Task: estimate the r2SCAN+rVV10 result for Sn:HfO2 in the antipolar Pbca phase, 37.5 cation% Sn (fully relaxed, single Hf20Sn12O64 SQS) (remark: not checked against measurements).
Answer: shortest lattice parameter of the pseudocubic cell 4.991 Å, intermediate edge length of the pseudocubic cell 5.050 Å and longest pseudocubic lattice parameter 5.202 Å

Q: What does r2SCAN+rVV10 give for t-phase HfO2 (space group P42/nmc) with 3.12 cation% Si (fully relaxed, single Hf31SiO64 SQS) (remark: not checked against measurements)?
A: The shortest lattice parameter of the pseudocubic cell is 5.039 Å, the intermediate edge length of the pseudocubic cell is 5.039 Å and the longest pseudocubic lattice parameter is 5.177 Å.